Crystal  Case  Theory  Remark  d_min(Ru–Ru) [Å]  d_max(Ru–Ru) [Å]  Ru–C bond length to the adsorbate [Å]
bare Ru(0001)  surface Ru atom (bonded to 9 Ru, and to C of the adsorbate; 0.1 Å above the adsorbate-free surface's top heavy atom) beside the adsorbed product of the step Ni(CO)4 → Ni(CO)3* + CO*, coverage 0.99 per nm²  r2SCAN+rVV10  the product may have lower forms  2.69  2.72  1.88